{"compound": "cubic HfN", "space_group": "#225", "system": "isolated [110] nanowire with a diameter of 1.28 nm, made, 36 atoms per repeat, as Hf18N18", "method": "r2SCAN", "proportion of bulk bonds up to 2.7 Å long missing from the unrelaxed as-cut structure [%]": 17, "fraction of atoms with CN < CN_bulk in the ideal bulk-truncated structure [%]": 50}